Computed values

We ran DD-PBE0 on HSE06 geometries on the lanthanum-niobium pair (La(Hf)–Nb(Hf)) in monoclinic hafnium(IV) oxide (charge -1, spin 1/2, about C1 symmetry, nucleus: Hf with 7 O at 2.06 to 2.26 Å, 3.42 Å from the atom with the most spin) (remark: hardly checked against measurements for such a metal; the isotropic part lacks core polarization) and found that its isotropic ¹⁷⁷Hf hyperfine coupling a is 6.64 MHz and its axial ¹⁷⁷Hf hyperfine coupling b (A∥ = a + 2b) is 0.16 MHz.
We ran DD-PBE0 on HSE06 geometries on a chromium-for-hafnium substitution (Cr(Hf)) in ordered Hf₀.₅Zr₀.₅O₂ [Pc] (polar orthorhombic phase, Hf and Zr in alternate (001) planes, charge -2, spin 2, about C1 symmetry, nucleus: Hf with 7 O at 2.04 to 2.29 Å, 3.69 Å from the atom with the most spin) (remark: hardly checked against measurements for such a metal; the isotropic part lacks core polarization) and found that its isotropic ¹⁷⁷Hf hyperfine coupling a is 0.89 MHz and its axial ¹⁷⁷Hf hyperfine coupling b (A∥ = a + 2b) is 0.08 MHz.
When the phosphorus-yttrium pair (P(Si)–Y(Hf)) in zircon-type hafnium(IV) silicate (charge +1, spin 1/2, about Cs symmetry, nucleus: Hf with 8 O at 2.05 to 2.27 Å, 2.25 Å from the atom with the most spin) is calculated with PBEsol on HSE06 geometries (remark: the isotropic part lacks core polarization), the isotropic ¹⁷⁷Hf hyperfine coupling a is -6.28 MHz and the axial ¹⁷⁷Hf hyperfine coupling b (A∥ = a + 2b) is -0.23 MHz.
When the hafnium-vacancy pair (Hf(Al)–Va(Al)) in α-aluminum(III) oxide (charge -1, spin 1/2, about C1 symmetry, nucleus: Hf with 6 O at 1.89 to 2.23 Å, part of the defect, 7.06 Å from the atom with the most spin) is calculated with PBEsol on HSE06 geometries (remark: the isotropic part lacks core polarization), the isotropic ¹⁷⁷Hf hyperfine coupling a is -0.26 MHz and the axial ¹⁷⁷Hf hyperfine coupling b (A∥ = a + 2b) is 0.17 MHz.
When Hf on Al's site next to Y on Al's site in wurtzite AlN [P63mc] (charge 0, spin 1/2, about C1 symmetry, nucleus: Hf with 4 N at 2.02 to 2.10 Å, part of the defect and with the most spin) is calculated with DD-PBE0 on HSE06 geometries (remark: hardly checked against measurements for such a metal; the orbital term is left out, and may be large; the isotropic part lacks core polarization), the isotropic ¹⁷⁷Hf hyperfine coupling a is 105 MHz and the axial ¹⁷⁷Hf hyperfine coupling b (A∥ = a + 2b) is 25.3 MHz.